{"formula": "In8N5As3", "sg": "P3m1", "case": "Sn(In) center (site 2 of 8), on 1 of 24 sublattice sites", "xc": "DFT-PBEsol", "electronic DOS in a window of about ±0.4 eV centered on the Fermi energy [states/eV per atom]": 0.153}
{"formula": "YbGa2Al2", "sg": "I4/mmm", "case": "neutral N interstitial, 25-atom cell", "xc": "r2SCAN+SOC", "remark": "doubtful", "electronic DOS in a window of about ±0.4 eV centered on the Fermi energy [states/eV per atom]": 1.652}
{"formula": "layered perovskite SRO214", "case": "Y(Ru) center, on 1 of 5 sublattice sites", "xc": "DFT-r2SCAN", "electronic DOS in a window of about ±0.4 eV centered on the Fermi energy [states/eV per atom]": 0.419}
{"formula": "RhCo2Ni9 intermetallic", "sg": "P4/mmm", "case": "Au(Rh) center, on 1 of 4 sublattice sites", "xc": "DFT-PBEsol", "electronic DOS in a window of about ±0.4 eV centered on the Fermi energy [states/eV per atom]": 1.399, "near-EF spin polarization [%]": -61.31, "net magnetic moment of the simulation cell (spin only) [μ_B]": 39.11, "maximum site-projected spin moment [μ_B]": 1.804}
{"formula": "Fe2ScYCGe2", "sg": "Cm", "case": "neutral Y(i) center, 28-atom supercell", "xc": "vdW-DF3-opt1", "electronic DOS in a window of about ±0.4 eV centered on the Fermi energy [states/eV per atom]": 0.584}
{"formula": "vanadium niobium molybdenum telluride V2NbMoTe8", "sg": "Pmm2", "xc": "BEEF-vdW", "electronic DOS in a window of about ±0.4 eV centered on the Fermi energy [states/eV per atom]": 0.556, "near-EF spin polarization [%]": -5.48, "maximum site-projected spin moment [μ_B]": 1.010}
{"formula": "YLaSbO2", "sg": "I4mm", "xc": "DFT-r2SCAN", "electronic DOS in a window of about ±0.4 eV centered on the Fermi energy [states/eV per atom]": 0.154}
{"formula": "Sn3Ge4Si5", "sg": "P1", "case": "neutral Si vacancy (next to 2 Ge, 1 Si and 1 Sn), 24-atom cell", "xc": "DFT-r2SCAN", "electronic DOS in a window of about ±0.4 eV centered on the Fermi energy [states/eV per atom]": 0.182}